## bare Ru(0001), reaction Si(nBu)(OH)3 → Si(nBu)(OH)2* + OH* (Si(nBu)(OH)3 = butyltrihydroxysilane), 1.01 nm² cell
rev-vdW-DF2//r²SCAN+rVV10 results
remark: not checked against measurements
reaction energy (from the separated reactants to the adsorbed products): -1.58 eV

## bare Mo(110) surface, reaction [C6H5N]H* + Mo(NMe2)4 → [C6H5N]Mo(NMe2)3* + HNMe2 (Mo(NMe2)4 = tetrakis(dimethylamido)molybdenum) at a full inhibitor layer of aniline (bound by aniline → C6H6N* + ½ H2; 2.6 per nm²), less one molecule per cell,, slab cell with a surface area of 1.54 nm²
rev-vdW-DF2//r²SCAN+rVV10 results
remark: not checked against measurements
reaction energy (from the separated reactants to the adsorbed products): -0.79 eV
reaction energy (from the separated reactants to the separated products): -0.60 eV

## a-SiO2 slab with 4.1 surface OH per nm², reaction [C2H3O2]* + Ti(NMe2)4 → NMe2* + [C2H3O2]Ti(NMe2)3 (Ti(NMe2)4 = tetrakis(dimethylamido)titanium) at a full inhibitor layer of acetic acid (bound by AcOH + OH* → C2H3O2* + H2O; 3.4 per nm²), slab cell with a surface area of 1.45 nm²
r²SCAN+rVV10 results
remark: not checked against measurements; one patch of a glass that a learned potential made; the separated products may be too high; the slab has a lower form
reaction energy (from the separated reactants to the separated products): -0.65 eV

## surface decomposition of Ir(CH2CHCH)* to Ir* + CH2CHCH* over Ir(111)
optB88-vdW//rev-vdW-DF2 results
remark: this method puts whole depositions too far uphill
reaction energy (each species adsorbed separately): 0.22 eV

## otherwise H-covered Si(001)-2×1 with unrebonded SB steps, reaction AsH2* + H* → AsH* + H2(g) (elimination from an adsorbed fragment; the group's H leaves with the other site's H, and its As atom bonds to that site) at two neighbouring atoms of a step's edge (Si-AsH2 and Si-H), 4.73 nm² cell
HSE06-D3(BJ)//r²SCAN+rVV10 results
remark: not checked against measurements
reaction energy (to the separated products): 0.95 eV
reaction energy (to the adsorbed products, before desorption): 0.87 eV
desorption energy of the gaseous product: 0.08 eV

## H-covered Si0.5Ge0.5(001)-2×1, strained to the lattice of Si (−2.0%), reaction H(g) + H* → H2(g) (abstraction by a radical) at a surface Si atom, 2.36 nm² cell
rev-vdW-DF2//r²SCAN+rVV10 results
remark: not checked against measurements; one random arrangement of the alloy
reaction energy (from the separated reactants to the separated products): -1.28 eV
reaction energy (from the separated reactants to the adsorbed products, before desorption): -1.32 eV
desorption energy of the gaseous product: 0.04 eV

## the reaction IrH(PF3)* → Ir(PF3)* + H* on Si-terminated IrSi(011) (axes b < a < c)
r²SCAN+rVV10//rev-vdW-DF2 results
remark: this method puts whole depositions too far uphill
reaction energy (each species adsorbed separately): 0.37 eV

## loss of one H atom from adsorbed CH2CH to the Co/Si-terminated CoSi(100) surface, leaving CH2C* and H*
optB88-vdW//rev-vdW-DF2 results
remark: not checked against measurements
reaction energy (each species adsorbed separately): 0.82 eV

## the reaction SiBr3Cl* → SiBr2Cl* + Br* on Si-terminated ZrSi2(021) (axes c < a < b)
optB88-vdW//rev-vdW-DF2 results
remark: not checked against measurements
reaction energy (each species adsorbed separately): -1.77 eV

## cyclo[C(CH2CH3)CH2CH2CH2CH]_ads → cyclo[C(CH2CH3)CH2CH2CHCH]_ads + H_ads at the rhodium (211) surface
RPBE//rev-vdW-DF2 results
remark: not checked against measurements
reaction energy (each species adsorbed separately): -0.18 eV

## H-passivated In0.25Ga0.75N(0001), except at the reaction site, reaction Mg(C5H5)2(g) + NH2* → NH(MgC5H5)* + C5H6(g) (exchange with a surface group; the two bonds swap partners) at a surface Ga atom, θ_H = 0.75 ML, neighbouring Ga site occupied by H, cell area 1.11 nm²
rev-vdW-DF2//r²SCAN+rVV10 results
remark: not checked against measurements; one random arrangement of the alloy
reaction energy (from the separated reactants to the separated products): -0.01 eV
reaction energy (from the separated reactants to the adsorbed products, before desorption): -0.79 eV
desorption energy of the gaseous product: 0.79 eV

## WOF4* + AlH3* → AlH3F* + WOF3* on W(110)
RPBE//rev-vdW-DF2 results
remark: this method puts whole depositions too far uphill
reaction energy (each species adsorbed separately): -1.88 eV